Formula & Symmetry & Case & Functional & Remark & Result \\
\hline
W4Cr5 & I4/mmm & (110) surface, 12.6 Å film & HSE06 & - & DOS within ~0.2 eV of E$_{F}$ 0.523 states/eV per atom \\
MoCo$_{3}$Si$_{4}$ & No. 146 & Ga$_{\mathrm{Si}}$ defect (next to 6 Co, 1 Mo and 6 Si), 1 in 16 & PBEsol & - & DOS within ~0.4 eV of E$_{F}$ 0.766 states/eV per atom \\
TiVO4 & C2221 & - & PBEsol & - & calculated electronic band gap 0.0 eV \\
Sc$_{2}$RuBi & No. 123 & Zr$_{\mathrm{Sc}}$ defect, 1 in 16 & r2SCAN & - & energy of substitution 0.5 eV \\
EuCrO$_{4}$ & No. 141 & - & r2SCAN & - & magnetic moment per atom 1.2 μ_B/atom \\
Sr$_{2}$CaBN$_{3}$ (110) surface & No. 123 & 7.8 Å film & PET-OMat-S (machine-learned potential) & - & surface energy 0.5 J/m² \\
Ag$_{7}$Zn$_{2}$Ga$_{2}$ & No. 44 & - & PET-OMAD-S (machine-learned potential) & doubtful: it relaxed to a cell whose proportions differ from the given one's by over 8% & ΔE$_{f}$ 0.0 eV atom⁻¹ \\
D019 WIr3 & P63/mmc & - & N12 & - & DOS within ~0.4 eV of E$_{F}$ 0.592 states/eV per atom \\
In$_{3}$Se$_{4}$ & No. 166 & sheet, 2 layers & LDA & doubtful & energy of cleavage 0.2 J/m² \\
reidite (zirconium orthosilicate) & No. 88 & In$_{\mathrm{Si}}$ defect, 1 in 10 & HSE06 & doubtful: it includes the strain energy of another functional's geometry & energy of substitution 7.5 eV \\
HNiOCl (11$\bar{2}$0) surface & No. 186 & 8.3 Å film & SOGGA & - & magnetic moment per atom 0.5 μ_B/atom \\
chalcopyrite AIS & No. 122 & Mo$_{\mathrm{Ag}}$ defect, 1 in 8 & PBEsol & - & energy of substitution 2.3 eV \\
RbCa$_{2}$Cl$_{5}$ & No. 71 & - & PET-OMAD-S+D3(BJ) (machine-learned potential) & - & ΔE$_{f}$ -2.5 eV atom⁻¹ \\
Cd5STe3Se & Cm & - & PET-MAD-S 1.6 (machine-learned potential) & - & volume 26 Å3/atom \\
FeCoZn & - & (110) film, about 10 Å thick, with Ni for the outermost Co & PBEsol & - & DOS within ~0.2 eV of E$_{F}$ 0.730 states/eV per atom; DOS spin polarization near E$_{F}$ -42.59 %; largest atomic spin magnetic moment 2.710 μB \\
Ta$_{2}$InSe$_{2}$S$_{2}$ (100) surface & No. 44 & 6.8 Å film & HSE06 & doubtful: the gap is so narrow that the bands may be crossed or inverted & calculated electronic band gap 0.0 eV \\
K2PbO2 & P-1 & N substituting for O (site 1 of 4), 1 in 16 & HSE06 & - & unit cell dimension a 7.363 Å; b 7.643 Å; lattice constant c 10.03 Å; ⟨d$_{NN}$⟩ at the dopant site 2.165 Å; relative change in volume per atom 0.895 % \\
K$_{2}$SrZn$_{2}$S$_{4}$ & No. 12 & - & HSE06 & - & ΔE$_{f}$ -1.4 eV atom⁻¹ \\
In$_{2}$GeSTe$_{2}$ & No. 107 & O$_{\mathrm{S}}$ defect, 1 in 5 & rMS-RPBEl & - & DOS within ~0.4 eV of E$_{F}$ 0.317 states/eV per atom \\
AgCrO$_{3}$F & No. 12 & sheet, 1 layer & HSEsol & - & ionization potential 8.3 eV \\
cobalt distannide & No. 140 & Zr$_{\mathrm{Co}}$ defect, 1 in 8 & r2SCAN & - & DOS within ~0.4 eV of E$_{F}$ 0.561 states/eV per atom \\
B2 PdAl & Pm-3m & Ge substituting for Pd, 1 in 16 & HSE06 & doubtful & energy of substitution 2.7 eV \\
SrMgGe (001) surface & No. 62 & 8.5 Å film & r2SCAN & - & ionization potential 2.4 eV \\
PtIn6 & P4/mmm & - & WC & - & DOS within ~0.4 eV of E$_{F}$ 0.476 states/eV per atom \\